tetragonal ordered CdS0.2Se0.8 (I-4) by HSE => ρ 5.349 g cm⁻³, mean NN distance 2.607 angstrom, length of lattice vector a 9.630 angstrom, lattice parameter c 6.092 angstrom, average bond length from Se to its 4 closest atoms 2.658 angstrom
orthorhombic Au4RbKCs2Se4 (Imm2) by HSE => ρ 5.715 g cm⁻³, mean NN distance 2.799 angstrom, length of lattice vector a 7.064 angstrom, b lattice parameter 14.06 angstrom, lattice parameter c 8.743 angstrom, average bond length from Rb to its 13 closest atoms 3.918 angstrom
orthorhombic PtPdSc2Ca (Cmcm) by r²SCAN => ρ 6.349 g cm⁻³, mean NN distance 2.817 angstrom, length of lattice vector a 6.240 angstrom, b lattice parameter 11.58 angstrom, lattice parameter c 6.247 angstrom, mean distance d_avg of the 8 nearest atoms from the Sc site 2.913 angstrom
hexagonal ZnRhMg (P-62m) by GGA-PBEsol => ρ 6.777 g cm⁻³, mean NN distance 2.570 angstrom, length of lattice vector a 6.434 angstrom, lattice parameter c 3.949 angstrom, mean distance d_avg of the 12 nearest atoms from the Zn site 2.801 angstrom
cubic Cu7Si (Fm-3m), +0.5% strain applied along the [110] axis by r²SCAN => ρ 8.514 g cm⁻³, mean NN distance 2.533 angstrom, minimum first-shell distance around Si 2.533 angstrom, first-shell Si bond distance (max.) 2.547 angstrom, mean lateral strain ε_lat -0.163 %
hexagonal TaLiO2 (P6_3/mmc) by r²SCAN => ρ 9.612 g cm⁻³, mean NN distance 2.114 angstrom, length of lattice vector a 2.894 angstrom, lattice parameter c 10.47 angstrom, mean distance d_avg of the 6 nearest atoms from the Ta site 2.141 angstrom
tetragonal ordered Mg0.5Cd0.5Te (P-4m2) by r²SCAN => ρ 4.714 g cm⁻³, mean NN distance 2.813 angstrom, length of lattice vector a 4.611 angstrom, lattice parameter c 12.99 angstrom, mean distance d_avg of the 4 nearest atoms from the Te site 2.820 angstrom
tetragonal GaCaBa (P4/nmm) by r²SCAN => ρ 3.803 g cm⁻³, mean NN distance 3.262 angstrom, length of lattice vector a 3.951 angstrom, lattice parameter c 13.82 angstrom, mean distance d_avg of the 12 nearest atoms from the Ga site 3.538 angstrom